La2V3Si4 (P21/c) was studied in r2SCAN, where its mean Bader effective charge Q_B of La equals 1.26 e, its mean Bader effective charge Q_B of V equals 0.84 e and its mean Bader effective charge Q_B of Si equals -1.26 e.